PBEsol ΔSCF on r2SCAN+rVV10 geometries predicts that a Si atom (bonded to 2 F, and to 2 Ru of the surface) of intact adsorbed SiF2 on clean RuAl(110) (at a coverage of 1.00/nm²) (remark: its lab check passed, but had no case like this) has a Si 2p3/2 BE (vs. EF, one-point calibration to experiment) of 100.34 eV. LAK on r2SCAN geometries gives a Ga atom (bonded to 4 O and 1 H; to 5 O without the defect; 1.89 Å from the defect) at an O vacancy holding one H (charge -1; as H on metal; the missing O was bonded to 1 In and 2 Ga; nearest metals Ga at 1.8 Å, Ga at 2.0 Å, Ga at 2.8 Å, In at 3.0 Å and Zn at 3.3 Å) in amorphous indium gallium zinc oxide with an atomic ratio of In:Ga:Zn = 1:3:2 (remark: such values missed their lab check; a learned potential made the glass; metals trap two of the electrons, and in HSE06 such forms are almost never as stable as charge +1; includes a lasting rearrangement of the glass) a ⁷¹Ga quadrupolar coupling constant C_Q of 42.1 MHz. PBE0-D3(BJ)//ωB97X-D3(BJ) gives the gas-phase ion-pair formation e⁻ + Ta(iPr)Cl4 → TaCl4⁻ + iPr⁺ + e⁻ (remark: not checked against measurements; a ground state's spin is unsure) a 0 K thermochemical limit for the reaction of 7.60 eV. transition-state theory on ωB97M-V//r2SCAN+rVV10 gives the reaction O-H* + Hf(NMe2)4 → O-Hf(NMe2)3* + HNMe2 (Hf(NMe2)4 = tetrakis(dimethylamido)hafnium) at a full inhibitor layer of pivalic acid (bound by tBuCOOH + OH* → C5H9O2* + H2O; 2.8 per nm²), less one molecule per cell, on amorphous SiO2 surface bearing 4.1 OH groups per nm² (1.45 nm² slab cell, gas phase at 10 Pa) (remark: not checked against measurements; from a constrained structure, not a true saddle; one patch of a glass that a learned potential made; the slab has a lower form; the true top may be higher; with estimated vibrations) a log10 of the net rate per site in s⁻¹ at 150 °C, for this reaction in the absence of competing ones of 3.0, a log10 of the net rate per site in s⁻¹ at 250 °C, for this reaction in the absence of competing ones of 1.4 and a log10 of the net rate per site in s⁻¹ at 350 °C, for this reaction in the absence of competing ones of 0.3. DD-RSH-CAM gives Mo at an interstitial site (Mo_i) in ferroelectric orthorhombic hafnium dioxide a shortest Mo–O bond length, q = +6 of 1.79 Å, a shortest Mo–O bond length, q = +5 of 1.83 Å, a shortest Mo–O bond length, q = +4 of 1.93 Å, a shortest Mo–O bond length, q = +3 of 1.99 Å, a shortest Mo–O bond length, q = +2 of 2.02 Å and a shortest Mo–O bond length, q = +1 of 2.06 Å. harmonic transition-state theory on optB88-vdW//rev-vdW-DF2 gives the reaction TaCp(CO)2* → Ta(CO)2* + (Cp)* on Al-terminated Al3Ta(110) (remark: the same calculation in rev-vdW-DF2 missed its lab check on barriers; a much lower path may exist; DFT didn't follow the whole path) a log10(kf/s⁻¹) at 200 °C of -4.2, a log10(kf/s⁻¹) at 300 °C of -0.8, a log10(kf/s⁻¹) at 400 °C of 1.5 and a log10 of the backward rate constant in site⁻¹ s⁻¹ at 300 °C and unit coverages of 6.3. DD-r2SCAN gives H at an interstitial site (H_i) in A-type lanthanum(III) oxide (total spin moment of 1 μB in the 0 charge state and 0 μB in the -1 charge state, with a metastable structure in the 0 charge state) (remark: one charge is never the lowest (negative U); such values missed their lab check) an Eem^vert (e⁻ capture, initial q = 0) of 2.48 eV and a vertical optical transition energy for electron ionization at q = -1 of 5.04 eV. PBE0-D3(BJ)/SMD//B3LYP-D4 gives the aqueous oxidation of the Ge-Si bond of GeH2(SiH3)-SiH3 (a cluster model of SiGe) by H2O2 with H3O⁺ (3 further explicit waters, etchant at 1 mol/L, its parts already together, one-step oxidation) (remark: this method missed its lab check; ωB97M-V's barriers for Ge and SiGe are far above those from measured etch rates) a free energy of activation ΔG_act (25 °C, max. rise from reactants or any prior minimum) of 121.3 kJ/mol and a log10 of the reaction rate per bond in 1/s from the Eyring equation at 25 °C with the preassociated etchant complex at 1 M of -8.5. PBE0-D3(BJ)/SMD//B3LYP-D4 gives the cleavage by aqueous HF of the Si-O bond of the Si(OH)2-O unit in cyclic Si(OH)2O(SiH2O) (a model cluster for strained SiO2) (associative pathway, 3 additional explicit waters, etchant concentration 1 mol/L) (remark: this method missed its lab check; in ωB97M-V/SMD it lies below a neighboring minimum, so is no barrier from that side) a free-energy change from the separated reactants to the second transition state (Si–O bond scission accompanied by hydrogen transfer) at 25 °C of -28.0 kJ/mol. CCSD(T)//ωB97X-D3(BJ) gives the gas-phase dissociative ionization e⁻ + SiHClBr2 → SiHBr2 + Cl⁺ + 2 e⁻ (remark: not checked against measurements) a 0 K thermochemical limit for the reaction of 17.51 eV. r2SCAN meta-GGA gives wurtzite ZnO with Mg on 16.7% of the cation sites ((0001) film at -3% biaxial strain, one quasi-random Zn40Mg8O48 cell, single domain) (remark: not checked against measurements) a piezoelectric stress constant e33 of 0.96 C/m2, a piezoelectric stress constant e31 of -0.80 C/m2, a piezoelectric stress constant e15 of -0.62 C/m2 and an effective e31 of a clamped film of -1.22 C/m2. ωB97M-V/SMD//B3LYP-D4 gives the aqueous cleavage of the Si-O bond of SiF3-OSi(CH3)3 (a cluster model of a silylated oxide or low-k film) by F⁻ (3 further explicit waters, etchant at 1 mol/L, associative path) (remark: this method missed its lab check; no saddle was found, so a constrained structure stands in for it) an electronic energy ΔE of the first TS (formation of the silicon-fluorine bond) with the isolated reactants as zero of -27.9 kJ/mol.